First-principles data

Formula, Space group, System, Method, CQ(⁶⁹Ga) [MHz], Asymmetry parameter of the electric-field-gradient (EFG) tensor, Atomic spin population (Voronoi partitioning) [electrons], Ns↑ − Ns↓ in the atom's PAW sphere [electrons], Atomic p spin population ρp (PAW sphere) [electrons], Nd↑ − Nd↓ in the atom's PAW sphere [electrons]
wurtzite GaN, P63mc, "vacancy of Ga next to interstitial F, charge -1, spin 1/2, about C1 symmetry, nucleus: Ga with 4 N at 1.91 to 1.96 Å, 1.91 Å from the atom with the most spin", HSE06 hybrid DFT, 15.0, 0.26, -0.005, -0.006, -0.012, 0.009